Calculated properties

optB88-vdW run on MgSiAs2O8 in Amm2, neutral As vacancy (site 1 of 2), 24-atom cell finished: net spin magnetic moment per cell = 3 Bohr magnetons, largest local spin magnetic moment μ_spin = 0.769 Bohr magnetons